{"compound": "KMgAlCl6", "space_group": "P-31c", "method": "r²SCAN+rVV10", "effective mass of electrons in the (001) plane [m0]": 0.55, "electron effective mass along c [m0]": 0.56}
{"compound": "C8H11N9O5", "space_group": "P21/m", "method": "r²SCAN+rVV10", "E_form [eV atom⁻¹]": -0.17}
{"compound": "Mg3Pd12Bi", "space_group": "P4/mmm", "method": "r2SCAN", "mean Bader basin volume V_Bader of Mg [Å^3]": 5.4, "mean Bader basin volume V_Bader of Pd [Å^3]": 18.1, "mean Bader basin volume V_Bader of Bi [Å^3]": 18.2}
{"compound": "Ho6Ni2Ga", "space_group": "Immm", "method": "r2SCAN", "E_form [eV atom⁻¹]": -0.40}
{"compound": "Sc2CuGe2", "space_group": "P4/mbm", "method": "r2SCAN", "ε″ (interband, 3 eV)": 11, "ε″ (interband, 5 eV)": 10}
{"compound": "Au6InSn", "space_group": "I4/mmm", "method": "r2SCAN", "remark": "metallic, and in good metals electrons carry most of the heat", "bulk-to-shear modulus ratio": 5.68, "compressional wave velocity [km s⁻¹]": 3.01, "transverse sound velocity [km s⁻¹]": 1.13, "vm [km s⁻¹]": 1.29, "Debye characteristic temperature [K]": 143, "minimum lattice thermal conductivity κ_min [W/m·K]": 0.41}
{"compound": "YPtP", "space_group": "P-6m2", "method": "r2SCAN", "modulus of rigidity [GPa]": 53.6, "elastic modulus (E) [GPa]": 142, "lateral contraction ratio ν": 0.33, "density [g/cm^3]": 9.16, "K [GPa]": 130, "universal anisotropy index (5G_V/GR + KV/KR − 6)": 0.29}
{"compound": "Au3ZnGa2", "space_group": "Pmmn", "method": "r2SCAN", "V/N [Å³ per atom]": 16.9}